the isolated neutral Li–Ba diatomic system (zero of energy at infinitely separated atoms, lowest electronic state obtained) was studied in scalar-relativistic CCSD(T) (remark: not checked against measurements), where its interaction energy (0.9 Å apart) equals 68.41 eV, its interaction energy (1 Å apart) equals 48.23 eV, its interaction energy (1.1 Å apart) equals 34.57 eV, its interaction energy (1.2 Å apart) equals 24.88 eV, its interaction energy (1.3 Å apart) equals 17.92 eV and its interaction energy (1.4 Å apart) equals 12.94 eV.

the isolated neutral Cl–Ga diatomic system (zero of energy at infinitely separated atoms, lowest electronic state obtained) was studied in scalar-relativistic r2SCAN (remark: not checked against measurements), where its interaction energy (0.2 Å apart) equals 9906.5 eV, its interaction energy (0.25 Å apart) equals 6137.2 eV, its interaction energy (0.3 Å apart) equals 3954.3 eV, its interaction energy (0.35 Å apart) equals 2668.5 eV, its interaction energy (0.4 Å apart) equals 1882.7 eV and its interaction energy (0.45 Å apart) equals 1378.4 eV.

Within scalar-relativistic ωB97M-V, the isolated neutral Ni–Os diatomic system (zero of energy at infinitely separated atoms, lowest electronic state obtained) (remark: not checked against measurements; lacks spin-orbit coupling, which matters here) is found to have an interaction energy (1.6 Å apart) of 5.711 eV, an interaction energy (1.8 Å apart) of 0.688 eV and an interaction energy (2 Å apart) of -0.931 eV.

the isolated neutral Ca–Pb diatomic system (zero of energy at infinitely separated atoms, lowest electronic state obtained) was studied in scalar-relativistic PBE0 (remark: not checked against measurements), where its interaction energy (0.7 Å apart) equals 751.4 eV, its interaction energy (0.8 Å apart) equals 458.0 eV and its interaction energy (0.9 Å apart) equals 292.0 eV.

Within scalar-relativistic CCSD(T), an isolated pair of neutral Lu and Os atoms (lowest electronic state found, relative to the separate atoms) (remark: not checked against measurements; lacks spin-orbit coupling, which matters here) is found to have an interaction energy (1.1 Å apart) of 155.5 eV, an interaction energy (1.2 Å apart) of 93.04 eV, an interaction energy (1.3 Å apart) of 55.10 eV, an interaction energy (1.4 Å apart) of 31.76 eV, an interaction energy (1.5 Å apart) of 17.43 eV and an interaction energy (1.6 Å apart) of 8.750 eV.

an isolated pair of neutral Mo and Sn atoms (lowest electronic state found, relative to the separate atoms) was studied in scalar-relativistic Hartree-Fock (remark: not checked against measurements), where its interaction energy (0.35 Å apart) equals 8327.8 eV, its interaction energy (0.4 Å apart) equals 5711.0 eV, its interaction energy (0.45 Å apart) equals 4088.0 eV, its interaction energy (0.5 Å apart) equals 3031.8 eV, its interaction energy (0.6 Å apart) equals 1749.8 eV and its interaction energy (0.7 Å apart) equals 1021.6 eV.

Within scalar-relativistic LDA, the isolated neutral Al–Si diatomic system (zero of energy at infinitely separated atoms, lowest electronic state obtained) (remark: not checked against measurements) is found to have an interaction energy (0.9 Å apart) of 70.41 eV, an interaction energy (1 Å apart) of 47.73 eV, an interaction energy (1.1 Å apart) of 33.19 eV, an interaction energy (1.2 Å apart) of 23.30 eV, an interaction energy (1.3 Å apart) of 16.03 eV and an interaction energy (1.4 Å apart) of 10.44 eV.

the isolated neutral P–K diatomic system (zero of energy at infinitely separated atoms, lowest electronic state obtained) was studied in scalar-relativistic LDA (remark: not checked against measurements), where its interaction energy (1.6 Å apart) equals 5.638 eV, its interaction energy (1.8 Å apart) equals 2.335 eV, its interaction energy (2 Å apart) equals 0.831 eV, its interaction energy (2.2 Å apart) equals -0.232 eV, its interaction energy (2.4 Å apart) equals -0.972 eV and its interaction energy (2.6 Å apart) equals -1.394 eV.